Computed values

[r2SCAN] MgBe₄CN₂ (space group R3̄m): cell volume per atom = 7.3 Å3/atom